First-principles data

Compound; Space group; Case; Functional; Formation energy [eV]
Al3Ga4Sb7; R3; neutral point defect Va_{Sb} (next to 2 Al and 2 Ga), pure-element reservoirs, 28-atom supercell; PET-MAD-S 1.6 (machine-learned potential); 3.6
Pd3Ni; P4/mmm; neutral N interstitial, 32-atom cell, Pd-rich; PET-OMat-S (machine-learned potential); 0.7